{"compound": "solid Ba(diglyme)(C2H12B2N)2 (C2H12B2N has SMILES [BH3-][N+]([BH3-])(C)C)", "system": "molecular crystal, space group Pnma, 4 formula units per primitive cell, hypothetical packing copied from the Ca analogue", "method": "rev-vdW-DF2", "mean distance between bonded barium and oxygen atoms [angstrom]": 2.768, "mean distance between bonded barium and boron atoms [angstrom]": 3.147, "shortest intermolecular H···H distance [angstrom]": 2.05, "shortest intermolecular B···H distance [angstrom]": 2.76, "shortest intermolecular C···H distance [angstrom]": 2.83}